DFT results

ZrNb2Fe9 (R-3m), (11-26) surface | DFT (r2SCAN) | surface energy σ: 2.49 J/m^2
La3Ni4Ga4 (I-43m), (211) surface | DFT (r2SCAN) | surface energy σ: 1.25 J/m^2
AuFe<sub>8</sub>Se<sub>15</sub> (-111) surface (P1, no. 1) | DFT (r2SCAN) | surface energy σ: 0.31 J/m^2
Ba<sub>8</sub>O<sub>24</sub>Ti<sub>7</sub>Zr (100) surface (I4mm, no. 107) | DFT (r2SCAN) | surface energy σ: 1.13 J/m^2
B<sub>4</sub>BaRh<sub>6</sub> (11-20) surface (P6/mmm, no. 191) | DFT (r2SCAN) | surface energy σ: 1.47 J/m^2
MoTaTi (105) surface (I4mm, no. 107) | DFT (r2SCAN) | surface energy σ: 2.46 J/m^2
Mg<sub>17</sub>Sr<sub>2</sub> (11-23) surface (R-3m, no. 166) | r2SCAN+rVV10 | surface energy σ: 0.84 J/m^2
Ag<sub>6</sub>InLi<sub>12</sub> (32-51) surface (R-3, no. 148) | DFT (r2SCAN) | surface energy σ: 0.69 J/m^2
Cd<sub>12</sub>Mg<sub>4</sub>SeTe<sub>15</sub> (02-21) surface (R3m, no. 160) | DFT (r2SCAN) | surface energy σ: 0.45 J/m^2
Pd13Si2 (P-1), (111) surface | DFT (r2SCAN) | surface energy σ: 1.51 J/m^2
C<sub>6</sub>N<sub>6</sub>O<sub>3</sub> (10-10) surface (P6<sub>3</sub>/m, no. 176) | r2SCAN+rVV10 | surface energy σ: 0.12 J/m^2
Sr2IrSi (Pnma), (201) surface | DFT (r2SCAN) | surface energy σ: 0.69 J/m^2
La3Rh4P4 (Immm), (114) surface | DFT (r2SCAN) | surface energy σ: 1.07 J/m^2
AlHfZn (121) surface (Imma, no. 74) | DFT-PBEsol | surface energy σ: 1.92 J/m^2
Bi<sub>2</sub>O<sub>7</sub>Si<sub>2</sub> (001) surface (C2/m, no. 12) | DFT (r2SCAN) | surface energy σ: 0.53 J/m^2
Ag<sub>2</sub>GeS<sub>3</sub> (100) surface (Cmc2<sub>1</sub>, no. 36) | r2SCAN+rVV10 | surface energy σ: 0.29 J/m^2
AgIn<sub>2</sub>LiS<sub>4</sub> (102) surface (I-4, no. 82) | r2SCAN+rVV10 | surface energy σ: 0.68 J/m^2
BaO<sub>5</sub>SiSr<sub>2</sub> (301) surface (I4/mcm, no. 140) | DFT (r2SCAN) (remark: may be polar) | surface energy σ: 1.14 J/m^2
ordered Zr<sub>0.25</sub>Ti<sub>0.75</sub> (10-12) surface (P6<sub>3</sub>/mmc, no. 194) | DFT (r2SCAN) | surface energy σ: 2.10 J/m^2
Sb2N5F11 (C2/c), (11-1) surface | r2SCAN+rVV10 | surface energy σ: 0.15 J/m^2
Ba<sub>8</sub>La<sub>15</sub>O<sub>32</sub>Ti (110) surface (C2/m, no. 12) | DFT (r2SCAN) (remark: may be polar) | surface energy σ: 0.69 J/m^2
Cd<sub>2</sub>Cu<sub>10</sub>Hg<sub>3</sub>S<sub>20</sub>Sn<sub>5</sub> (11-4) surface (C2, no. 5) | DFT (r2SCAN) | surface energy σ: 0.48 J/m^2
Ge<sub>2</sub>Pt<sub>2</sub>Th (102) surface (P4/nmm, no. 129) | DFT (r2SCAN) | surface energy σ: 1.25 J/m^2
CaO<sub>3</sub>Sn<sub>2</sub> (101) surface (Pnma, no. 62) | DFT (r2SCAN) | surface energy σ: 0.55 J/m^2